First-principles data

formula	space group	theory	result
CeZr2F11	Ibam	r2SCAN+U	average volume per atom 15.6 A^3/atom
GaYTe₂	#166	r2SCAN+rVV10	E_f -1.06 eV atom⁻¹
AgPdCa₂	#225	r²SCAN	E_f -0.47 eV atom⁻¹
C₄H₅CuN₂S₃	#14	r2SCAN+rVV10	Cu 3d orbital occupancy per atom 9.7; centre of gravity of the occupied Cu 3d states with respect to the top of the valence band -1.48 eV; C 2p orbital occupancy per atom 2.4; centre of gravity of the occupied C 2p states with respect to the top of the valence band -6.32 eV; N 2p orbital occupancy per atom 3.6; centre of gravity of the occupied N 2p states with respect to the top of the valence band -5.84 eV
InCa₂Cl₅	#63	r2SCAN+rVV10 shifted to the HSE06 gap	refractive index n along [100] at λ = 589 nm 1.87; real part of the refractive index for E ∥ b at 589 nm 1.85; nc(589 nm) 1.84
Sn₃CuLa₂	#8	r²SCAN	net magnetization 0.03 μB/atom
CoPdPt3	C2/m	r²SCAN	DOS(EF) (with SOC) 0.97 per eV per atom
La3Ni2Ga2	Pbcm	r²SCAN	lanthanum 5d density of states at the Fermi energy per eV per lanthanum atom 0.72; lanthanum 4f density of states at the Fermi energy per eV per lanthanum atom 0.090; nickel 3d density of states at the Fermi energy per eV per nickel atom 0.41; gallium 4s density of states at the Fermi energy per eV per gallium atom 0.020; gallium 4p density of states at the Fermi energy per eV per gallium atom 0.47